When an O atom (neighbours Ga at 1.90 Å (which has 3 O), Zn at 1.98 Å (4 O), Zn at 2.02 Å (4 O), In at 2.15 Å (5 O); 2.28 Å from the defect) at an O vacancy (charge +1; the missing O was bonded to 1 In and 2 Ga; nearest metals Ga at 1.5 Å, Ga at 1.7 Å, In at 2.4 Å, In at 3.4 Å and In at 3.7 Å) in amorphous InGaZnO4 (cooled at 270 K/ps) is calculated with LAK on r²SCAN geometries (remark: not checked against measurements; a learned potential made the glass; this form is never the stable one in HSE06), the isotropic component of the ¹⁷O hyperfine tensor is -55.9 MHz, the principal ¹⁷O HFCC (smallest in magnitude) is -42.7 MHz, the ¹⁷O HFC tensor principal value of intermediate magnitude is -42.9 MHz and the principal value of A(¹⁷O) with the largest magnitude is -82.0 MHz.
We ran RPBE on rescaled r²SCAN geometries on a freestanding 0.52-nm-thick (100)-oriented thin film of tetragonal niobium arsenide (NbAs) [I41md, No. 109] (3 atomic layers) and found that its N(EF) is 0.754 states/(eV atom).
When the gas-phase dissociative ionization e⁻ + SiCl(OMe) → Si(OMe)⁺ + Cl + 2 e⁻ is calculated with r²SCAN-D4//ωB97X-D3(BJ) (remark: not checked against measurements), the thermochemical threshold at 0 K is 11.00 eV.
When a C dangling bond (backed by three Si) near the interface of SiO2 on the polar faces of 4H-SiC (0.8 Å into the 4H-SiC from interface 2, the C face, (000-1), of 4H-SiC against SiO2, total charge 0, reaction: C-H + H′2 → C-H′ + HH′) is calculated with r²SCAN+rVV10 (remark: one path at one site in one model; the same calculation in HSE06 missed its lab check), the forward energy barrier is 3.56 eV, the back-reaction barrier, Eb,rev is 3.56 eV and the reaction energy, ΔE is 0.00 eV.
We ran PW6B95-D3(BJ)//ωB97X-D3(BJ) on the gas-phase abstraction CuCl + H → Cu + HCl (remark: the same calculation in ωB97M-V missed its lab check on transition metals' reaction enthalpies) and found that its ΔHr(T = 298 K) is -73.2 kJ mol⁻¹.
We ran PBEsol on a rutile TiO2/ZrO2 (001) superlattice (3 and 3 cation planes in turn, stress-free, space group Amm2, the ideal rutile cell's axes a ≤ b, single domain at 0 K and fixed strain) (remark: the same calculation in r2SCAN+rVV10 missed its lab check; the cell is polar, so this may be a frozen ferroelectric's response; undoped rutile TiO2 comes out much too soft) and found that its average total (electronic + ionic) dielectric constant is 395, its static εr normal to the layers is 83.3, its static relative permittivity along the a axis is 550, its static dielectric constant along b is 550 and its zero-frequency relative permittivity for E ∥ c is 83.3.
When one Kr atom in SiO2 (amorphous, ordinary density, from bond switching) (at one cell's lowest site, centred 3.25 Å from the nearest atom of the undisturbed glass, closest contact Kr to O 3.27 Å, at rest) is calculated with r²SCAN+rVV10 (remark: the glass is a bond-switching model), the Kr Bader charge is 0.01 e, the largest shift in position of a host atom is 0.03 Å and the strain energy of the glass network is 0.00 eV.
When the gas-phase dissociative electron attachment e⁻ + CoFCl2 → CoCl2 + F⁻ is calculated with r²SCAN-D4//ωB97X-D3(BJ) (remark: not checked against measurements), the thermochemical threshold at 0 K is 0.19 eV.
When the Si-Si bond-breaking attack of OH⁻(aq) on the SiH2F-SiH3 cluster model of silicon (3 further explicit waters, etchant at 1 mol/L, an alternative to the lowest path found, associative path) is calculated with DLPNO-CCSD(T)/CBS//B3LYP-D4 plus ωB97M-V/SMD solvation (remark: this method missed its lab check; rough, as a constrained structure stands in for a saddle), the Gibbs free energy barrier at 25 °C (largest rise from the reactants or any preceding minimum) is 39.1 kJ mol⁻¹.
We ran DD-r²SCAN on sulfur replacing oxygen in bixbyite indium oxide [Ia-3, No. 206] (net spin 0 μB at charge +6 and 1 μB at charge +5) (remark: it has rearranged away from the named sites; the same atoms are lower as another defect; a lower electronic state was found; one charge is never the lowest (negative U); an unsure charge correction; one vibration describes it poorly; from an extrapolated curve; such values missed their lab check) and found that its S (q = +5, from the q = +6 geometry) is 83.
When the etch step (*Si)3Si(OH) + H2O(g) → (*Si)2Si(OH)2 + *SiH (H2O breaking the Si-Si back bond) on Si(111) with a single hydrogen atom chemisorbed on each first-layer silicon atom (1.15 nm² cell) is calculated with r²SCAN+rVV10 (remark: its k-points omit Γ, so the gap may be too wide), the slab valence band maximum (VBM) including surface states, relative to vacuum, before reaction is -4.98 eV and the E_LUMO (slab, before reaction, vs. vacuum) is -3.56 eV.
When the reaction O-H* + WCl5 → O-WCl4* + HCl on amorphous HfO2 with 6.7×10¹⁴ OH/cm² (1.19 nm² cell) is calculated with rev-vdW-DF2//r²SCAN+rVV10 (remark: r2SCAN+rVV10 missed its lab check on barriers; a higher saddle may lie on the way; includes a rearrangement of the surface; one patch of a glass that a learned potential made; other bonds change too; the saddle may be that of another motion), the activation barrier relative to the adsorbed state is 0.80 eV.
When the electron-induced dipolar dissociation of gaseous WClBr4 into Br⁻ and WClBr3⁺ is calculated with PBE0-D3(BJ)//ωB97X-D3(BJ) (remark: not checked against measurements), the thermochemical threshold at 0 K is 6.70 eV.
We ran r²SCAN ΔSCF on F on O's site next to interstitial H in α-Al2O3 [R-3c] (charge -2, atom: O with 3 Al at 1.80 to 1.85 Å and 1 F at 2.29 Å, 2.3 Å from the defect) (remark: such values missed their lab check) and found that its O 1s core-electron binding energy shift (ΔCEBE) relative to the pristine lattice is -1.65 eV, its initial-state contribution to the O 1s core-level shift relative to the perfect crystal is -1.69 eV and its final-state contribution to the O 1s core-level shift relative to the perfect crystal is 0.04 eV.
When the ligand dissociation step Ru[C(CH2)3](CO)(ad) → Ru(CO)(ad) + C(CH2)3(ad) at the (10-11) face of Ru (tmm: trimethylenemethane) is calculated with harmonic transition-state theory on rev-vdW-DF2 (remark: this method missed its lab check on barriers; no saddle was found on the path), the log10 of the forward rate coefficient in s⁻¹ at 200 °C is 7.0, the log10 of the forward rate coefficient in s⁻¹ at 300 °C is 8.2, the log10 of the forward rate coefficient in s⁻¹ at 400 °C is 9.1 and the common logarithm of the rate constant of the back reaction in s⁻¹ per site, at 300 °C and unit coverages is 7.0.
When Gd-substituted wurtzite AlN (8.33% cation-site substitution) ((0001) film at -2% biaxial strain, one quasi-random Al44Gd4N48 cell, lowest unconstrained path found for polarization reversal in 48 formula units) is calculated with HSE06 on r²SCAN+rVV10 geometries (remark: 4f levels left out), the calculated band gap (at the transition state) is 4.5 eV.
We ran PBEsol on wurtzite Al0.75Sc0.25N with Y on 8.33% of the cation sites ((0001) film at -3% biaxial strain, one quasi-random Al32Sc12Y4N48 cell, uniform polarization reversal through the layered hexagonal structure) (remark: the same calculation in r2SCAN+rVV10 missed its lab check; real films switch at far lower fields) and found that its ideal coercive field from the steepest point of the switching energy profile, forward is 35.1 MV/cm and its Ec,int from the path's maximum slope, backward direction is 33.7 MV/cm.
We ran binary-encounter-Bethe (BEB) theory on Hartree-Fock orbitals with an ωB97M-V threshold on gaseous MgF2 (name: magnesium difluoride) (remark: not checked against measurements; its ionization threshold is unsure; may be too high, from the shift of the highest orbital) and found that its maximum of the total ionization cross section σ_ion(E) for electron collisions is 4.64 Å² and its E(σ_max) for electron-impact ionization is 100 eV.
When tin-doped HfO2, orthorhombic, space group Pbcn (No. 60), 18.8% cation-site doping (stress-free, one quasi-random Hf26Sn6O64 cell) is calculated with HSE06 on r²SCAN+rVV10 geometries (remark: not checked against measurements), the shift of the highest occupied level from its position in the polar Pca2_1 phase, using anion alignment is -0.36 eV and the lowest unoccupied level relative to that of the polar Pca21 phase, aligned at the anions is 0.23 eV.
When rhombohedral Y4Rh9Si5 [R-3m, No. 166] (r2SCAN structure) is calculated with HSE06, the G/A (ballistic) across (0001) is 0.460 ×10¹⁵ S/m², the G/A (ballistic) across (10-10) is 0.257 ×10¹⁵ S/m², the G/A (ballistic) across (11-20) is 0.257 ×10¹⁵ S/m² and the G/A (ballistic) across (10-11) is 0.260 ×10¹⁵ S/m².
We ran r²SCAN-D4/SMD//B3LYP-D4 on the aqueous cleavage of the Si-O bond of Si(NH2)(OH)2-OSiH3 (a cluster model of silicon oxynitride) by water (helped by H3PO4) (3 further explicit waters, etchant at 1 mol/L, associative path) (remark: this method missed its lab check; in ωB97M-V/SMD it lies below a neighboring minimum, so is no barrier from that side) and found that its Gibbs free energy change from the isolated reactants to the second transition state (hydrogen transfer) at 25 °C is -12.7 kJ mol⁻¹ and its ΔG(separated reactants → H-transfer TS3) at 25 °C is 3.7 kJ mol⁻¹.
When an O atom (bonded to 3 In; to 3 In and 1 Ga without the defect; 3.99 Å from the defect) at an O vacancy holding one H (charge +1; as H on metal; the missing O was bonded to 3 In and 1 Ga; nearest metals In at 1.9 Å, In at 2.5 Å, In at 2.6 Å, Ga at 2.7 Å and Zn at 3.0 Å) in amorphous indium gallium zinc oxide with an atomic ratio of In:Ga:Zn = 1:2:1 is calculated with HSE06 on r²SCAN geometries (remark: such values missed their lab check; a learned potential made the glass; includes a lasting rearrangement of the glass), the ¹⁷O quadrupole coupling C_Q (eQV_zz/h) is 4.42 MHz.
We ran HSE06 on defect complex of Ti_In and H near the interface of amorphous HfO2 on amorphous In2O3 (3.0 Å into the amorphous In2O3 from interface 1) (remark: one site in one model; not checked against measurements) and found that its reaction energy of passivation with H2 as the atomic reservoir, EF at midgap of amorphous In2O3 (negative if exothermic) is -2.16 eV.
When a defect pair of a hydrogen interstitial and magnesium replacing silicon in β-silicon nitride [P63/m, No. 176] (charge 0, spin 1/2, about Cs symmetry, nucleus: N with 2 Si at 1.73 to 1.74 Å and 1 Mg at 1.94 Å, with the most spin) is calculated with PBEsol on HSE06 geometries, the ¹⁴N isotropic hyperfine coupling constant is 12.6 MHz, the dipolar hyperfine coupling T of ¹⁴N (A∥ = A_iso + 2T) is 24.9 MHz, the quadrupolar coupling constant CQ for nitrogen-14 is 3.14 MHz and the ∫(ρ↑ − ρ↓) dV over the atom's Voronoi cell is 0.513 electrons.
When bilayer α-In2Se3 (tetrahedral sides facing away from each other) sliding from AbBcA BaCcB to AbBcA CbAaC stacking (sites lettered from the bottom, anions in capitals) is calculated with rev-vdW-DF2 (remark: the same calculation in r2SCAN+rVV10 missed its lab check; a layer's own planes slip at some shifts, so it may keep its form only by symmetry; sensitive to the choice of valence shells), the shear DW width (FK model) is 3.22 nm.
We ran PBEsol (partly with r²SCAN force constants) + T-matrix and Boltzmann transport on phosphorus replacing antimony in aluminum antimonide (AlSb) (neutral, 1e20 defects/cm³) (remark: the same calculation in r2SCAN missed its lab check) and found that its mean defect-induced phonon scattering rate at 0.5 THz is 0.052 ns⁻¹, its mean defect-induced phonon scattering rate at 1 THz is 1.0 ns⁻¹, its mean defect-induced phonon scattering rate at 1.5 THz is 11 ns⁻¹, its mean defect-induced phonon scattering rate at 2 THz is 54 ns⁻¹ and its mean defect-induced phonon scattering rate at 3 THz is 130 ns⁻¹.
When the gas-phase dissociation SiH2=NH⁻ → SiH2⁻ + NH (parent molecule: silanimine) is calculated with ωB97M-V//ωB97X-D3(BJ) (remark: not checked against measurements), the dissociation energy (T = 0 K) is 3.96 eV.
When a Ga atom (bonded to 4 O; to 5 O without the defect; 2.33 Å from the defect) at an O vacancy holding one H (charge +1; as H on metal; the missing O was bonded to 3 Ga and 1 Zn; nearest metals Ga at 1.8 Å, Ga at 2.2 Å, Ga at 2.3 Å, Zn at 2.3 Å and Ga at 2.9 Å) in amorphous indium gallium zinc oxide with an atomic ratio of In:Ga:Zn = 1:3:2 is calculated with r²SCAN (remark: such values missed their lab check; a learned potential made the glass), the nuclear quadrupole coupling constant C_Q of ⁷¹Ga is 11.0 MHz and the EFG asymmetry parameter η is 0.88.
When the gas-phase dissociation Co(iPr-amd)⁺ → Co⁺ + iPr-amd (iPr-amd: N,N'-diisopropylacetamidinato) is calculated with ωB97M-V//ωB97X-D3(BJ) (remark: not checked against measurements), the dissociation energy (T = 0 K) is 4.67 eV.
We ran r²SCAN ΔSCF on r²SCAN+rVV10 geometries on a C atom (bonded to O and Co; one of 2 alike) of intact adsorbed Co(CO)3(NO) on clean NiSi(010) (Pnma setting, b the shortest axis) (coverage 0.89 per nm²) (remark: its lab check passed, but had no case like this; the thin slab distorts; the surface is metastable, as it has a lower form; partly dissociated, with a bond stretched by over 18%; a bond of the surface opens) and found that its C 1s core-electron binding energy (CEBE) from EF on a scale anchored to one measured line is 286.40 eV.
We ran harmonic transition-state theory on r²SCAN+rVV10//rev-vdW-DF2 on MoO2Cl2_ads + BH2_ads → MoO2Cl_ads + BH2Cl_ads over Mo(111) (remark: the same calculation in rev-vdW-DF2 missed its lab check on barriers; the saddle has no imaginary mode on a rigid slab; the barrier may be too low, as DFT didn't follow the whole path; the saddle is mainly another motion than the bond's breaking) and found that its 200 °C forward rate constant per site at unit coverages, log10(k/s⁻¹) is -5.2, its 300 °C forward rate constant per site at unit coverages, log10(k/s⁻¹) is -2.0, its 400 °C forward rate constant per site at unit coverages, log10(k/s⁻¹) is 0.3 and its common logarithm of the rate constant of the back reaction in s⁻¹ per site, at 300 °C and unit coverages is 3.2.
When the hydrolytic cleavage in water of the germanium–hydrogen bond of germanium modeled as a GeH2(GeH3)–H cluster (3 further explicit waters, in pure water, direct path with no adduct) is calculated with ωB97M-V/SMD//B3LYP-D4 (remark: this method missed its lab check), the reactant-complex free energy at 25 °C, referenced to the free reactants is 21.6 kJ mol⁻¹, the transition-state Gibbs energy with respect to the separated reactants at 25 °C (Ge-O bond forming, Ge-H bond breaking, 4 hydrogen transfers) is 189.3 kJ mol⁻¹ and the free energy of the product complex with respect to the isolated reactants at 25 °C is 20.6 kJ mol⁻¹.